Simulation summary

| compound | system | theory | result |
|---|---|---|---|
| solid Zr(C5H5)(NMe2)2Cl | molecular crystal, space group P21/c, 4 formula units per primitive cell, hypothetical packing copied from the Ti analogue | rev-vdW-DF2 | average Zr-Cl bond distance 2.478 angstrom; average Zr-N bond distance 2.040 angstrom; average Zr-C bond distance 2.526 angstrom; shortest intermolecular Cl···H distance 2.64 angstrom; intermolecular d_min(H···H) 2.12 angstrom; shortest intermolecular C···H distance 2.71 angstrom |
| solid Zr(C5H5)2(Me)Cl | molecular crystal, space group P21/c, 4 formula units per primitive cell, an ordered model of a disordered crystal | rev-vdW-DF2 | average Zr-Cl bond distance 2.459 angstrom; average Zr-C bond distance 2.504 angstrom; shortest intermolecular C···H distance 2.71 angstrom; intermolecular d_min(H···H) 2.15 angstrom; shortest intermolecular Cl···H distance 2.89 angstrom |